Calculated properties

alpha-quartz GeO2 (space group P3121), Hf on Ge's site next to a vacancy of Ge, charge -1, spin 1/2, about C1 symmetry, nucleus: Ge with 4 O at 1.73 to 1.85 Å, 2.73 Å from the atom with the most spin; r2SCAN on HSE06 geometries; nuclear quadrupole coupling constant CQ of ⁷³Ge -28.2 MHz; local spin population from Voronoi analysis -0.003 electrons
hexagonal La2O3 (space group P-3m1, trigonal), Ge-Ge pair (Ge_La–Ge_La), charge +1, spin 1/2, about C1 symmetry, nucleus: Ge with 4 O at 1.75 to 1.79 Å, part of the defect, 3.76 Å from the atom with the most spin; r2SCAN on HSE06 geometries (remark: this charge is never the stable one); nuclear quadrupole coupling constant CQ of ⁷³Ge -19.7 MHz; local spin population from Voronoi analysis 0.001 electrons